Within HSE06 on r2SCAN geometries, an O atom (bonded to 1 In, 1 Ga and 2 Zn; 3.10 Å from the defect) at an O vacancy holding one H (charge -1; as H on metal; the missing O was bonded to 2 In, 1 Ga and 1 Zn; nearest metals In at 1.8 Å, Zn at 1.9 Å, Ga at 2.3 Å, In at 2.6 Å and Zn at 3.0 Å) in amorphous InGaZnO4 (a-InGaZnO4) (remark: such values missed their lab check; a learned potential made the glass; it may ionize in a larger cell; metals trap two of the electrons, and in HSE06 such forms are almost never as stable as charge +1; the sign means little, as η is near 1) is found to have a quadrupole coupling C_Q of ¹⁷O of -2.28 MHz.
Within HSE06 on r2SCAN geometries, an O atom (bonded to 3 Ga; 2.90 Å from the defect) at an O vacancy (charge 0; the missing O was bonded to 3 Ga; nearest metals Ga at 1.4 Å, Ga at 1.7 Å, Ga at 2.3 Å, Ga at 3.0 Å and Ga at 3.6 Å) in amorphous Ga2O3 (a-Ga2O3) (remark: such values missed their lab check; a learned potential made the glass) is found to have a quadrupole coupling C_Q of ¹⁷O of 5.57 MHz.